Compound, Space group, System, Method, Remark, Static dielectric constant
monoclinic Sr2CaWO6, C2/m, -, DFT-PBEsol, -, 27.1
orthorhombic Cu2SiS3, Cmc2_1, "ε_[100] = -1%, uniaxial", DFT-PBEsol, -, 10.8
rock-salt RaS, -, -, DFT-PBEsol, -, 15.0
monoclinic SiGe3O8, P2, -, DFT-PBEsol, -, 13.5
K3F2Br, Immm, +4.5% uniaxial strain along [100], DFT-PBEsol, -, 6.5
tetragonal BiAsO4, I4_1/a, -1.5% (110) biaxial strain, DFT-PBEsol, -, 27.5
cubic Rb2PbCl6, Fm-3m, -, DFT-PBEsol, doubtful, 9.0
triclinic Cu2CdSiS2TeSe, P1, -, DFT-PBEsol, doubtful, 12.6
monoclinic RbNaZnO2, C2/c, -, r2SCAN+D3(BJ), -, 10.3
tetragonal BaMgGeSe4, P4/nbm, -, DFT-r2SCAN, -, 7.4
rhombohedral Sr2AuO2I, R-3m, -, r2SCAN+D3(BJ), -, 8.1
trigonal SrSbPO6, P312, -, DFT-r2SCAN, -, 9.4
orthorhombic Zn2PN3, Cmc2_1, -, DFT-PBEsol, -, 10.8
hexagonal Na3Ca3P2Sb, P-62m, -, DFT-r2SCAN, doubtful, 23.2
rhombohedral ZnZrF6, R-3, -, DFT-r2SCAN, -, 7.3
tetragonal In2Ga5P7, I-4m2, -, DFT-PBEsol, doubtful, 13.3